DFT (r2SCAN) predicts that dissolved Ir in Ru in P63/mmc (remark: this method missed its lab check on differences between solutes) has an equilibrium activation energy of diffusion by vacancies, from its most stable site of 5.27 eV.